Simulation summary

[ωB97X-D3(BJ)] TS of the oxidative addition Ru(CH2CHCHCH2)(CO)2(g) + Si2H6(g) → Ru(CH2CHCHCH2)(SiH3)2(CO)2(g), on the singlet potential energy surface: imaginary frequency magnitude = 341 cm^-1, sum of Hirshfeld charges on the atoms of the first reactant = 0.06 e
[ωB97M-V/SMD//B3LYP-D4 with no outer waters] [WO2(C2HO4)(C2H2O4)(OH)(H2O)] in water, distorted octahedral, singlet, ligand bound by 2 carboxyl O, protonated at carboxyl O ×3; ligand, in any protonation state: oxalate: q_IAO(W) = 2.07 e, total IAO charge on coordinated C2H2O4 = 0.03 e, total IAO charge on coordinated C2HO4 = -0.56 e, sum of IAO atomic charges over the coordinated water molecule = 0.13 e, average oxo ligand charge (IAO) = -0.66 e, q_IAO(OH ligand) = -0.35 e
[r²SCAN] antipolar orthorhombic Hf0.5Zr0.5O2 (space group Pbca) in which gallium and scandium substitute for 6.25% and 6.25% of the cations, respectively, and 3.12% of the oxygen sites are left empty to compensate, no applied stress, one SQS realization with cell contents Hf14Zr14Ga2Sc2O62 (remark: not checked against measurements): smallest pseudocubic lattice constant = 5.028 Å, intermediate-length cell edge in the pseudocubic setting = 5.069 Å, largest of the three pseudocubic cell lengths = 5.217 Å
[PBE0-D3(BJ)] gas-phase reaction W(NtBu)2Et2 → W(NtBu)2HEt + C2H4 (remark: not checked against measurements): ΔH_298K for the reaction = 128.2 kJ/mol, ΔrS(298 K, 1 bar) = 152 J/(mol K)
[r2SCAN+rVV10] OH-terminated amorphous Al2O3 (7.2 OH nm⁻²), full inhibitor layer of ethanol (bound by EtOH + OH* → C2H5O* + H2O), in-plane cell area 1.11 nm², areal density of 5.4 molecules/nm² (remark: this method missed its lab check on layers' densities and losses; one patch of a glass that a learned potential made; the slab has a lower form): average energy change of the reaction per molecule = -0.06 eV, reaction energy for returning the most weakly bound molecule to the layer = 0.07 eV
[r2SCAN+rVV10] dangling bond on a Si atom back-bonded to three Si, near the interface between SiO2 and Si-strained Si0.75Ge0.25(001), 0.8 Å into the Si0.75Ge0.25 from interface 2, total charge 0, reaction: Si• + H2O → Si-OH + H (remark: one path at one site in one model; the bonds that change differ from those named; the released atom ends up bonded, not free; not checked against measurements): backward barrier = 0.93 eV
[r²SCAN] 4H-CSi, Cl_{C}-O_{i} complex, 4H polytype, charge -1, Cs symmetry, local vibrational mode: the only one found about its light atoms (remark: further local modes may be missing): wave number within the harmonic approximation = 1045 cm^-1, harmonic frequency ω with the defect oxygen atom labeled as ¹⁸O instead of ¹⁶O = 1023 cm^-1
[r²SCAN] one-layer-thick CuInP2S6 sheet with a CuInP2S6-type crystal structure, at +1% biaxial strain, in a form with the mobile ion in the middle plane, moved towards the phosphorus, on the polar form's lattice (remark: not checked against measurements): relative energy with respect to the polar structure = 317.00 meV per 10-atom cell
[HSE] Mg on Ga's site with added H near the interface of amorphous SiO2 on amorphous InGaZnO4 (model 2), 3.9 Å into the amorphous InGaZnO4 from interface 1 (remark: one site in one model; not checked against measurements): ΔE_pass relative to H2 molecules, EF at mid-gap of a-InGaZnO4 (negative = exothermic) = -2.15 eV
[r2SCAN molecular dynamics] amorphous HfO2 with 6.7 OH per nm², recoil ejection of OH from the surface, single trajectory, recoil energy 6.675 eV, whole OH group kicked along the outward surface normal, 1 O–Hf bond to the surface, group's O atom 0.54 Å below the topmost atom, 1.19 nm² cell, 0 K (remark: a learned potential made the glass): potential energy gained by the system at time 6.35 fs = 1.02 eV, potential energy gained by the system at time 13.46 fs = 2.37 eV, potential energy gained by the system at time 20.19 fs = 3.23 eV, potential energy gained by the system at time 29.11 fs = 4.05 eV, potential energy gained by the system at time 39.61 fs = 4.69 eV, potential energy gained by the system at time 51.61 fs = 5.07 eV
[r2SCAN+rVV10] slab model of the orthorhombic Pca21 ZrO2 (111) surface (free-standing, 5 cation layers), c-axis polarization, NH-for-O substitution on both sides of the slab (4 per side, cell area 46 Å²) (remark: not checked against measurements): parent bulk phase energy with the monoclinic (P21/c) bulk set to zero = 34.8 meV per cation
[r²SCAN] Si, Ge_{Si}-N_{Si} complex, -1 charge state, C_3v configuration: average N–Si bond length (3 bonds of the defect N, 64-site supercell, single k-point) = 1.837 Å, total spin moment m_spin = 0 μB
[HSE06 on r2SCAN geometries] amorphous oxide with a metal composition of In:Ga:Zn = 1:2:1, O atom (bonded to 1 In and 2 Ga; 3.03 Å from the defect) at an O vacancy holding one H (charge -1; as H on metal; the missing O was bonded to 1 In, 2 Ga and 1 Zn; nearest metals Zn at 1.8 Å, In at 2.2 Å, Ga at 2.4 Å, Ga at 3.1 Å and Zn at 3.4 Å) (remark: such values missed their lab check; a learned potential made the glass; it may ionize in a larger cell; metals trap two of the electrons, and in HSE06 such forms are almost never as stable as charge +1): ¹⁷O QCC (C_Q) = 6.07 MHz
[r2SCAN+rVV10] bare TiN(100) surface, C atom (bonded to 3 H and Al, and to Ti of the surface) of intact adsorbed AlMe2Cl, coverage 0.86 × 10¹⁴ cm⁻²: C-H bond length (min) = 1.09 Å, maximum bond distance r_max(C–H) = 1.10 Å, C–Al bond length = 1.99 Å, C–Ti bond length to the surface = 2.65 Å, z − z(top heavy atom of the adsorbate-free surface) = 2.5 Å
[r²SCAN] amorphous InGaZnO4 of low density (5.24 g/cm³), Ga atom (bonded to 4 O; 3.03 Å from the defect) at an O vacancy holding two H (charge 0; as two H on metals; the missing O was bonded to 2 In and 1 Ga; nearest metals Ga at 1.8 Å, In at 2.3 Å, In at 2.4 Å, Ga at 3.2 Å and Ga at 3.4 Å) (remark: not checked against measurements; a learned potential made the glass; with the core hole its sign may differ): initial-state Ga 1s core-level shift (CLS) from the mean Ga binding energy in the defect-free film = 0.14 eV, ΔEB(Ga 1s, initial state) with respect to the same site in the defect-free cell = 0.22 eV
[optB88-vdW//rev-vdW-DF2] the reaction Al(CH2CHCH2)I* → Al(CH2CHCH2)* + I* on Al/Co-terminated CoAl(110) (remark: this method puts whole depositions too far uphill): ΔE of reaction with adsorbates at infinite separation = -0.38 eV